First-principles data

We ran rVV10 on Al2SnI6 (R3) and found that its single-crystal elastic constant C33 is 21.67 GPa, its single-crystal elastic constant C44 is 5.10 GPa, its highest zone-center phonon frequency of the computed cell is 436.8 1/cm and its Poisson's ratio (Voigt–Reuss–Hill average) is 0.295.
When MgTl2SiSe4 (I-42m) is calculated with GLLB-SC, the calculated energy gap is 1.72 eV.
When yavapaiite-type ZrBaP₂O₈ is calculated with RS-DDH, the calculated energy gap is 7.81 eV.
When IrAgRb₂Cl₆ (I4/m) is calculated with rMS-RPBEl, the mean atomic volume is 28.5 Å³ per atom.